Simulation summary

1. Nb2Co (I4/mcm): GGA-PBEsol calculated band-gap energy 0.00 eV
2. TiNbC (P-3m1), 4 + 4 superlattice: r²SCAN electronic density of states near the Fermi level (within about 0.4 eV) 0.676 states/eV per atom
3. RbZnP (P63/mmc): GGA-PBEsol hole effective mass mh* harmonically averaged over directions 0.178 mₑ, Voigt–Reuss–Hill shear modulus 27.54 GPa, polycrystalline Young's modulus (Hill) 67.09 GPa, elastic tensor component C11 111.5 GPa, elastic tensor component C12 31.43 GPa, elastic tensor component C13 10.40 GPa
4. ordered Cd0.5Zn0.25Hg0.25S (Pm), periodic 1/1 multilayer: PET-OMat-S (machine-learned potential) B0 55 GPa
5. ordered Mg0.5Zn0.5Pd3Cu2 (P-3m1), periodic 1/1 multilayer: r²SCAN electronic density of states near the Fermi level (within about 0.4 eV) 0.234 states/eV per atom
6. ordered Mo0.5W0.5FePt2 (P4/mmm), periodic 1/1 multilayer: LDA (VWN) calculated band-gap energy 0.00 eV
7. ordered Ba0.5Sr0.5Mg3Ag2 (Pmmm), periodic 1/1 multilayer: WC (remark: doubtful: it includes the strain energy of another functional's geometry) formation energy from the elements -0.21 eV per atom
8. TaCo2 (Fd-3m): AM05 electronic density of states near the Fermi level (within about 0.4 eV) 1.416 states/eV per atom
9. MnTe (manganese(II) telluride) (Fm-3m): HSE (remark: not the ground state) electronic density of states near the Fermi level (within about 0.4 eV) 0.157 states/eV per atom, DOS spin polarization near EF 42.46 %, highest spin moment of any atom 4.486 Bohr magnetons; vs experiment: MnTe (NiAs type, P63/mmc): ordered moment = 5 μB (for Mn)
10. Sr2Zn2In4SnPb (P4mm), periodic 1/1 multilayer: GAM (remark: doubtful: it includes the strain energy of another functional's geometry) formation energy from the elements 0.07 eV per atom
11. HfGeO4 (I41/a): HSE lowest photon energy hν with α ≥ 10 μm⁻¹ 6.583 eV, reflectance (589 nm) 10.96 %, refractive index at a wavelength of 589 nm 1.990, optical extinction coefficient at a wavelength of 589 nm 0.000, refractive index at a wavelength of 193 nm 2.534, optical extinction coefficient at a wavelength of 193 nm 0.039
12. LiPdAu (Imma), periodic 1/1 multilayer: HSE electronic density of states near the Fermi level (within about 0.4 eV) 0.252 states/eV per atom
13. inverse Heusler Mn2CoSi (F-43m): GGA-PBEsol atomic volume 10.7 A^3/atom
14. ordered Hf0.5Zr0.5Ge2 (Amm2), periodic 1/1 multilayer: GGA-PBEsol calculated band-gap energy 0.00 eV
15. ordered In0.5Ga0.5As (P3m1), periodic 2/2 multilayer: MACE-MPA-0+D3(BJ) (machine-learned potential) atomic volume 25.9 A^3/atom
16. ordered In0.5Ga1.5NAs (P-4m2): GGA-PBEsol atomic volume 17.3 A^3/atom